First-principles data

According to r²SCAN, Ba4 Ga2 Zn3 (C2/m) has a bulk over shear modulus of 1.95, a longitudinal sound speed of 2.83 km/s, a transverse sound speed of 1.56 km/s, a mean sound speed of 1.74 km/s, a Debye temperature of 164 K and a minimum lattice thermal conductivity of 0.33 W/(m K). At the HSE06 level, As2 Hg1 Na2 Rb2 (R-3m) shows a calculated least direct gap of 1.23 eV, a calculated band gap with spin-orbit coupling of 1.14 eV and a calculated least direct gap with spin-orbit coupling of 1.14 eV. At the r2SCAN+U level, Ni2PdF6 (P-31m) shows a mean spins with what they induce (Ni) of 2 μB and a mean spins with what they induce (Pd) of 2 μB. At the r²SCAN level, Au3 Na2 Si2 (C2/m) shows a mean interband ε2 from 800 to 2500 nm of 21. According to r2SCAN+rVV10, Cr5 Li1 Te8 (F-43m) has an energy of formation of -0.5 eV per atom. At the r²SCAN level, Ba1 In1 La1 (P4/nmm) shows a mean Bader basin volume (Ba) of 36.4 Å³, a mean Bader basin volume (La) of 31.0 Å³ and a mean Bader basin volume (In) of 56.2 Å³. At the r2SCAN+rVV10 level, Ag6InCl12 (R-3) shows an electrons per atom (filled shells, Ag 4d) of 9.7, a band centre from the Fermi level (filled shells, Ag 4d) of -2.85 eV, an electrons per atom (filled shells, In 5s) of 0.8, a band centre from the Fermi level (filled shells, In 5s) of -7.50 eV, an electrons per atom (filled shells, In 5p) of 1.4 and an electrons per atom (filled shells, Cl 3p) of 5.5. According to r²SCAN, As2 Ca1 O8 Rb3 (C2/m) has a mean electron mass of 4.70 electron masses. At the r²SCAN level, Bi1 Lu1 O4 (P2/c) shows a hydrostatic bulk modulus of 139 GPa. According to r²SCAN, TaFe2Ni9 (P4/mmm) has an energy of formation of -0.2 eV per atom. According to r2SCAN+rVV10 shifted to the HSE06 gap, C13H12N2O4 (P21) has a refractive index at long wavelengths of 1.77, an electronic permittivity of 3.14, a refractive index at 589 nm of 1.82, a birefringence at long wavelengths of 0.273, a birefringence at 589 nm of 0.310 and a Abbe number of 20. At the r2SCAN+rVV10 level, GeS (Amm2) shows a mean Bader charge (Ge) of 0.83 e and a mean Bader charge (S) of -0.83 e. At the r2SCAN+U level, Cr1 Fe1 Li2 O8 P2 (P21/m) shows a nearest neighbours (P–O) of 1.51 Å, a nearest neighbours (Li–O) of 2.02 Å, a nearest neighbours (Fe–O) of 2.07 Å and a nearest neighbours (Cr–O) of 2.09 Å. According to r2SCAN+U, CsK2Mn(PO4)2 (C2/m) has a mean electron mass of 47.00 electron masses. At the r2SCAN+rVV10 level, S1 Se2 Sn1 Y4 (Imma) shows a permittivity at 633 nm (ε1) of 3.4 and a permittivity at 633 nm (ε2) of 7.7. At the r2SCAN+rVV10 level, As2 Sr1 Th1 (R-3m) shows an electrons per atom (filled shells, Th 6d) of 2.4, an electrons per atom (filled shells, Th 5f) of 0.5, a band centre from the valence band top (filled shells, Th 5f) of -0.90 eV, an electrons per atom (filled shells, As 4s) of 1.6, a band centre from the valence band top (filled shells, As 4s) of -9.41 eV and an electrons per atom (filled shells, As 4p) of 4.2.